pre-reaction complex of the gas-phase ligand exchange CuI + AlH(CH3)2 → CuH + Al(CH3)2I, spin-zero state
functional: ωB97X-D3(BJ)
aluminum–iodine distance for the bond that the reaction forms: 2.79 Å
Mayer bond order (MBO) of the Al–I bond created during the reaction: 0.47